First-principles data

We ran HSE06 on magnesium nickel phosphide (MgNi2P) (space group Pnma, #62) (r²SCAN geometry, cell setting with c < b < a) and found that its ballistic conductance per area (across the (111) plane) is 0.303 ×10¹⁵ S/m².

When the initial uptake of MoCl5 after the inhibitor (dimethylamino)trimethylsilane (100 Pa; a full layer wherever it stays) on bare C54-TiSi2(001) versus amorphous SiO2 with 4.1 OH per nm² (precursor at 10 Pa) is calculated with transition-state theory on rev-vdW-DF2//r2SCAN+rVV10 (no better than guessing on published processes) (remark: this method missed its lab check on sticking probabilities; first steps on ideal surfaces, not a film's selectivity; one patch of a glass that a learned potential made; the slab has a lower form; this approach missed its lab check on selectivity), the log10 of the uptake rate on TiSi2(001) over that on SiO2 (250 °C) is 17.3.

When substitutional Ti on the Al site (Ti_Al) in w-AlN (charge state q = 0, spin S = 1/2, defect density 1×10²⁰ cm⁻³) is calculated with r2SCAN + T-matrix and Boltzmann transport (remark: this method missed its lab check; leaves out scattering by the defect's spin or reorientation), the mean phonon-defect scattering rate (2 THz) is 0.84 ns⁻¹, the mean phonon-defect scattering rate (3 THz) is 7.9 ns⁻¹, the mean phonon-defect scattering rate (4 THz) is 120 ns⁻¹, the mean phonon-defect scattering rate (6 THz) is 110 ns⁻¹, the mean phonon-defect scattering rate (8 THz) is 78 ns⁻¹ and the mean phonon-defect scattering rate (12 THz) is 63 ns⁻¹.

We ran r2SCAN on sulfur atom replacing nickel at the Σ3 [1-10](111) symmetric tilt grain boundary in NiAl of CsCl type (X_Ni substitutional at the GB, distance to GB plane 1.7 Å, one X atom per 0.57 nm²) (remark: not checked against measurements) and found that its segregation energy from a substitutional site in bulk NiAl (negative if bound) is -0.50 eV.

When In on Hf's site in monoclinic HfO2 (space group P21/c) (charge 0, spin 1/2, about C1 symmetry, nucleus: O with 2 Hf at 2.03 to 2.08 Å and 1 In at 2.09 Å, 2.72 Å from the atom with the most spin) is calculated with HSE06 (remark: a lower, rearranged state exists), the principal ¹⁷O hyperfine value (smallest in size) is -1.04 MHz, the principal ¹⁷O hyperfine value (middle in size) is -1.06 MHz, the principal ¹⁷O hyperfine value (largest in size) is -16.9 MHz and the core-polarization part of the isotropic ¹⁷O hyperfine coupling is 4.30 MHz.

We ran ωB97M-V without VV10//ωB97X-D3(BJ) on gaseous Mo(NtBu)Me (name: (tert-butylimido)(methyl)molybdenum) and found that its dipole moment is 0.38 D.

We ran LDA on r2SCAN+rVV10 geometries on a freestanding (110)-oriented ZrO2 thin film 8 cation layers thick, cut from the ferroelectric orthorhombic Pca2_1 phase (polar axis along [001], (2×1) surface cell, no adsorbates) (remark: not checked against measurements) and found that its surface energy (mean of both faces) is 1.72 J/m², its energy relative to the bulk monoclinic (P21/c) phase is 539.4 meV per cation, its energy of the crystal that it was cut from relative to the bulk monoclinic (P21/c) phase is 40.1 meV per cation and its magnitude of the difference between its faces' vacuum levels is 0.01 eV.

When the H3PO4-assisted Si(NH2)3-N(SiH3)2 + H2O reaction (aqueous Si–N cleavage, silicon nitride cluster model) (associative attack at 1 molar etchant, with 3 more water molecules included explicitly) is calculated with r2SCAN-D4/SMD//B3LYP-D4 (remark: this method missed its lab check; the change with temperature is unreliable; probably overstates the barrier, as another protonated group would leave first; ωB97M-V's Si-N barriers are far below those from measured etch rates), the log10 of the Eyring rate per bond in s⁻¹ (80 °C, 1 mol/L of etchant) is -0.4 and the log10 of the Eyring rate per bond in s⁻¹ (160 °C, 1 mol/L of etchant) is 2.2.